Q: What does r2SCAN give for tetragonal Hf3Nb2Sb3 in P4/nmm?
A: The crystallographic density D_x is 10.56 g/cm^3, the decomposition energy ΔE_d (compound minus competing phases) is 45 meV per atom, the cohesive energy is 5.42 eV atom⁻¹ and the D(E_F) is 0.35 per eV per atom.

Q: What does r2SCAN give for Ti2PSe2 in R-3m?
A: The crystallographic density D_x is 4.75 g/cm^3, the cohesive energy is 4.84 eV atom⁻¹ and the D(E_F) is 0.482 per eV per atom.

Task: estimate the r2SCAN result for monoclinic Cu2Si2As2SeS in Pm.
Answer: crystallographic density D_x 4.65 g/cm^3, decomposition energy ΔE_d (compound minus competing phases) 2 meV per atom and cohesive energy 3.85 eV atom⁻¹

Q: What does r2SCAN give for orthorhombic Cs2Cd3S4 in C222?
A: The crystallographic density D_x is 4.51 g/cm^3, the decomposition energy ΔE_d (compound minus competing phases) is 49 meV per atom and the cohesive energy is 2.84 eV atom⁻¹.

Q: What does LDA give for orthorhombic InAlO3 in Pnma?
A: The crystallographic density D_x is 6.61 g/cm^3 and the decomposition energy ΔE_d (compound minus competing phases) is 35 meV per atom.

Task: estimate the r2SCAN result for tetragonal Hf2Au4ZnIn in P4/mmm.
Answer: crystallographic density D_x 15.05 g/cm^3, cohesive energy 4.24 eV atom⁻¹ and D(E_F) 0.27 per eV per atom

Q: What does r2SCAN give for orthorhombic Co2CrN3 in Imm2?
A: The crystallographic density D_x is 5.87 g/cm^3, the decomposition energy ΔE_d (compound minus competing phases) is 118 meV per atom, the cohesive energy is 4.73 eV atom⁻¹ and the D(E_F) is 0.59 per eV per atom.

Q: What does r2SCAN give for Ra3BaSrO(O2)4 in P4/nmm?
A: The crystallographic density D_x is 7.00 g/cm^3, the decomposition energy ΔE_d (compound minus competing phases) is 25 meV per atom and the cohesive energy is 4.52 eV atom⁻¹.

Q: What does r2SCAN give for trigonal HfTi2N3 in P-3m1?
A: The crystallographic density D_x is 8.55 g/cm^3, the decomposition energy ΔE_d (compound minus competing phases) is 37 meV per atom, the cohesive energy is 6.93 eV atom⁻¹ and the D(E_F) is 0.36 per eV per atom.

Task: estimate the r2SCAN+rVV10 result for monoclinic Sc11Te16 in P2/m.
Answer: crystallographic density D_x 5.35 g/cm^3, decomposition energy ΔE_d (compound minus competing phases) 2 meV per atom, cohesive energy 4.64 eV atom⁻¹ and D(E_F) 0.19 per eV per atom

Task: estimate the PBEsol result for cubic Ti2ReAl in Fm-3m.
Answer: crystallographic density D_x 8.50 g/cm^3, decomposition energy ΔE_d (compound minus competing phases) 54 meV per atom and D(E_F) 0.33 per eV per atom

Q: What does r2SCAN+rVV10 give for monoclinic Cu2MgSiTe3S in Cm?
A: The crystallographic density D_x is 4.97 g/cm^3, the decomposition energy ΔE_d (compound minus competing phases) is 88 meV per atom and the cohesive energy is 3.59 eV atom⁻¹.

Q: What does r2SCAN+rVV10 give for rhombohedral Cs2KGaF6 in R-3m?
A: The crystallographic density D_x is 4.34 g/cm^3 and the cohesive energy is 4.18 eV atom⁻¹.

Q: What does r2SCAN give for Tc3Si in Fm-3m?
A: The crystallographic density D_x is 9.71 g/cm^3, the decomposition energy ΔE_d (compound minus competing phases) is 142 meV per atom, the cohesive energy is 6.03 eV atom⁻¹ and the D(E_F) is 1.04 per eV per atom.
Measurements on Tc3Si (phase not stated) find a density of 9.822 g/cm³ (X-ray).

Task: estimate the r2SCAN result for NaSr2LuHfO6 in Cc.
Answer: crystallographic density D_x 6.57 g/cm^3 and cohesive energy 6.12 eV atom⁻¹

Q: What does r2SCAN+U give for cubic Na3Fe3Te2O12 in Ia-3d?
A: The crystallographic density D_x is 4.60 g/cm^3 and the decomposition energy ΔE_d (compound minus competing phases) is -14 meV per atom.